| Formula | Symmetry | Case | Method | Result |
|---|---|---|---|---|
| PtTi₃HfB₇ | P-3m1, trigonal | - | DFT (r2SCAN) | magnetic moment 0.00 μB per atom |
| RuPtP₈F₂₄ | Cmm2, orthorhombic | (130) surface plane | r2SCAN+rVV10 | surface energy 0.08 J/m² |
| Lu2S3 | Pbcn | - | r2SCAN+rVV10 | volume 22.6 Å³ per atom |
| MoHg₁₀LiSe₄S₈ | P1, triclinic | - | hybrid DFT (HSE06) | theoretical band gap 0.00 eV |
| Pd₆BaK | P-6m2, hexagonal | - | DFT (r2SCAN) | volume 19.9 Å³ per atom |
| Al₂In₂LiAs₃Se₂ | I-4m2, tetragonal | - | r2SCAN+rVV10 | bulk modulus 53 GPa |
| ordered Ba₀.₅Sr₀.₅TiO₃ | R3m, rhombohedral | - | DFT (r2SCAN) | density 5.54 g/cm³; energy above competing phases 9 meV/atom; cohesive energy 6.45 eV/atom |
| ordered Cd₀.₅Zn₀.₅O | P4₁2₁2, tetragonal | - | hybrid DFT (HSE06) | theoretical band gap 1.62 eV |
| ordered NaIn₀.₅Ga₀.₅Ge₂N₄ | P-4, tetragonal | - | hybrid DFT (HSE06) | theoretical band gap 2.76 eV |
| Ti₂HfSbN₂ | P6₃/mmc, hexagonal | - | DFT (r2SCAN) | density 8.71 g/cm³; energy above competing phases 149 meV/atom; cohesive energy 6.00 eV/atom; states at Fermi level 0.67 per eV per atom |
| NbS₂ | I4/mcm, tetragonal | (001) surface plane | DFT (r2SCAN) | surface energy 0.04 J/m² |
| Nb₆Zr₆CsGe₁₂Sb₈Te₄ | Fmmm, orthorhombic | - | r2SCAN+rVV10 | volume 23.8 Å³ per atom |
| Fe3Al2Si3 | P-1 | - | DFT (r2SCAN) | density 5.31 g/cm³; energy above competing phases -12 meV/atom; cohesive energy 4.69 eV/atom |
| AlSF | P4₂/mmc, tetragonal | - | DFT (PBEsol) | shear modulus 74 GPa; Young's modulus 183 GPa |
| HgAg₂GeS₄ | I-42m, tetragonal | - | DFT (r2SCAN) | formation energy -0.29 eV per atom |
| Al₃Be₂Mg₂Cu₂LiS₁₀ | P2₁, monoclinic | - | DFT (r2SCAN) | shear modulus 33 GPa; Young's modulus 86 GPa |